Calculated properties

Compound, Space group, Functional, Remark, Top optical phonon [cm⁻¹]
Mg₂Cd₂HgTe₅, "R3m, #160", PET-OMAD-S (machine-learned potential), without LO-TO splitting, 263